formula, symmetry, system, theory, remark, result
ordered In0.25Al0.75As, "P-43m, cubic", "point defect K_{Al}, ordered alloy", r²SCAN, -, K–As nearest-neighbour bond length for charge -1 2.85 Å; magnitude of the K displacement from its lattice site for defect charge -1 0.60 Å; K–As nearest-neighbour bond length for charge -2 2.96 Å; magnitude of the K displacement from its lattice site for defect charge -2 0.80 Å
zb-ZnO:Si with Si on 4.17% of cation sites and compensating cation vacancies on 4.17%, -, "zero stress, one Zn44Si2O48 special quasirandom structure (SQS)", HSE06 on r²SCAN+rVV10 geometries, not checked against measurements, "ΔE_v relative to wurtzite (anion alignment) 0.10 eV; conduction-band offset relative to the wurtzite phase, aligned at the anions -0.14 eV"
reaction Hf(HN(CH3)2)(N(CH3)2)2Cp(NH)* → Hf(N(CH3)2)2Cp(NH)* + HN(CH3)2* on Hf/N-terminated HfN(100), -, -, harmonic transition-state theory on rev-vdW-DF2, "this method missed its lab check on barriers; the barrier may be far too high, as the path may not begin at the reactant's lowest pose; no saddle, as the path falls straight to the products", "base-10 logarithm of the forward reaction rate constant in s⁻¹ at 200 °C 3.1; base-10 logarithm of the forward reaction rate constant in s⁻¹ at 300 °C 4.6; base-10 logarithm of the forward reaction rate constant in s⁻¹ at 400 °C 5.7; lg(k_rev/s⁻¹) at 300 °C, site-normalised, unit coverages -1.4"
AlN(10-10) surface without adsorbates, -, "reaction C3H8(g) → CH(CH3)2* + H* (dissociative adsorption; CH(CH3)2 goes to the Al atom and H to the N atom) at two bonded surface atoms (bare Al and bare N), 1.23 nm² surface cell", r²SCAN+rVV10, -, transition-state Bader charge of the reacting Al atom 2.49 e; transition-state Bader charge of the reacting N atom -2.28 e; transition-state Bader charge of the reacting C atom -0.48 e; transition-state Bader charge of the reacting H atom 0.28 e
the reaction Al(N(CH3)2)(Cp)* → Al(N(CH3)2)* + (Cp)* on Al/Cu-terminated θ-CuAl2(101), -, -, harmonic transition-state theory on optB88-vdW//rev-vdW-DF2, the same calculation in rev-vdW-DF2 missed its lab check on barriers, "base-10 logarithm of the forward reaction rate constant in s⁻¹ at 200 °C 7.4; base-10 logarithm of the forward reaction rate constant in s⁻¹ at 300 °C 8.3; base-10 logarithm of the forward reaction rate constant in s⁻¹ at 400 °C 8.9; lg(k_rev/s⁻¹) at 300 °C, site-normalised, unit coverages 11.0"
amorphous SiO2 with 4.1 OH per nm², -, "reaction O-H* + SiH3Cl → O-SiH3* + HCl (first ligand exchange), 1.45 nm² cell", r²SCAN+rVV10, one patch of a glass that a learned potential made, "zero-point vibrational energy (ZPVE) correction to the barrier from the adsorbed state 0.03 eV; ZPE correction to the TS energy (relative to separated reactants) 0.06 eV; ZPE correction to the pre-reaction adsorption energy 0.03 eV; ΔE_ZPE of reaction, separated products minus separated reactants -0.07 eV"
ZrC, Fm-3m, "Bi on C's site, rich limits set by the pure elements or spontaneous vacancies, ignoring other compounds", RPBE on r²SCAN geometries, not checked against measurements, "Bi impurity formation energy in the Zr-rich limit, referenced to bulk Bi 5.84 eV; Bi impurity formation energy in the C-rich limit, referenced to bulk Bi 6.72 eV"
amorphous In-Ga-Zn oxide (In:Ga:Zn = 2:1:3), -, "O atom (bonded to 1 In, 1 Ga and 2 Zn; 2.71 Å from the defect) at an O vacancy holding two H (charge +2; as one H on metal and a hydroxyl; the missing O was bonded to 3 In and 1 Zn; nearest metals In at 2.0 Å, Zn at 2.3 Å, In at 2.4 Å, In at 2.8 Å and Zn at 2.8 Å)", r²SCAN, "not checked against measurements; a learned potential made the glass; without the cell's charged background, about 0.2 eV higher per unit of positive charge; with the core hole its sign may differ", "initial-state O 1s core-level binding energy shift relative to the O average in the defect-free film 0.69 eV; initial-state contribution to the O 1s binding energy shift, referenced to the same atom with no defect present 0.25 eV"
zinc-blende InP, "F-43m, cubic", "point defect Rh_{In}, total magnetization (μB): 0 for q = +2, 1 for q = +1", DD-r²SCAN, "from an extrapolated curve; such barriers missed their lab check, and real ones can be far lower", "electron capture barrier E_b (classical, CCD, initial charge state q = +2) 1.57 eV"
interstitial O near the HfSiO4/Si(001) interface, -, "7.1 Å into the amorphous HfSiO4 from interface 2, the lower (001) face of Si against HfSiO4, bonded to 1 Hf + 1 O at charge 0, bonded to 1 Hf + 1 Si at charge -2", TASK, one site in one model; one charge is only metastable; the same calculation in HSE06 missed its lab check, "ε(0/-2) − E_VBM, Si -2.16 eV"
amorphous In-Ga-Zn oxide (In:Ga:Zn = 1:4:1), -, "O atom (neighbours Ga at 1.77 Å (which has 4 O), Zn at 1.89 Å (3 O), Zn at 1.97 Å (4 O); 2.94 Å from the defect) at an O vacancy (charge +2; the missing O was bonded to 3 Ga; nearest metals Ga at 2.3 Å, Ga at 2.3 Å, Ga at 2.9 Å, Zn at 3.0 Å and Ga at 3.0 Å), 1 eV broadening, energy scale calibrated to ZnO's measured peak", r²SCAN with half a core hole, such values missed their lab check; a learned potential made the glass; includes a lasting rearrangement of the glass, oxygen K-edge photoabsorption onset (defined by σ reaching 0.25 Mb) 532.27 eV; O K-edge XAS centroid (528–548 eV) 539.04 eV; energy of the 1st of 3 peaks in the oxygen K-edge X-ray absorption spectrum 534.9 eV; energy of the 2nd of 3 maxima in the oxygen K-edge X-ray absorption spectrum 537.3 eV; oxygen K-edge NEXAFS peak position (3rd peak out of 3) 543.3 eV
wurtzite GaN, "P63mc, hexagonal", "Li_{i}-Mg_{Ga} complex, lowest-energy structure taken separately for each charge", HSE06, not checked against measurements, "relaxation volume in charge state 0 6.7 Å³; strain derivative of the formation energy in charge state 0 under tensile biaxial strain in the (001) plane -151 meV/%; strain derivative of the defect formation energy for uniaxial stress along [100] (tensile strain positive), charge state 0, minimum over defect orientations -56 meV/%; rate of change of the formation energy with uniaxial-stress tensile strain along [100], q = 0, highest value over orientations -42 meV/%"
polar o-HfO2 with 6.25% of the cations replaced by Gd and 1.56% of the O sites left vacant as compensation, -, "film orientation (111), biaxial strain +2%, one Hf30Gd2O63 SQS, switching path: uniform, polar ↔ spacer layer swap", r²SCAN+rVV10, this method missed its lab check; another path to the same state is lower; real films switch at far lower fields, "homogeneous-switching coercive field from the path's steepest slope, forward 14.7 MV/cm; intrinsic E_c from the steepest slope of the path (backward) 12.7 MV/cm"
cubic In2O3, -, "O_{i}-Ti_{In} complex, charge +2, spin 1/2, on the In site with 6 O at a mean 2.19 Å, about C1 symmetry, nucleus: O with 1 O at 1.31 Å, 1 Ti at 2.13 Å and 1 In at 2.27 Å, part of the defect and with the most spin", r²SCAN on HSE06 geometries, "the sign means little, as η is near 1", e²qQ/h for ¹⁷O -13.3 MHz
an α-In2Se3-type monolayer of Al2Se3, -, "relaxed from a polar start, fourfold metal below and sixfold above", r²SCAN, not checked against measurements, lattice constant a 3.762 Å; vertical distance between the topmost and bottommost atoms 6.20 Å; z of the middle anion minus the mean metal z 0.356 Å; 2D electric polarization along the upward surface normal -17.14 pC/m; electric potential of the vacuum above relative to the vacuum below -1.936 V
HCOOH* dissociating to HCO* + OH* on Ir(211) carrying 1.6 preadsorbed (Cp) per square nanometre, -, surface cell area 1.82 nm², harmonic transition-state theory on RPBE//rev-vdW-DF2, -, "base-10 logarithm of the forward reaction rate constant in s⁻¹ at 200 °C 5.3; base-10 logarithm of the forward reaction rate constant in s⁻¹ at 300 °C 6.4; base-10 logarithm of the forward reaction rate constant in s⁻¹ at 400 °C 7.2; lg(k_rev/s⁻¹) at 300 °C, site-normalised, unit coverages -0.2"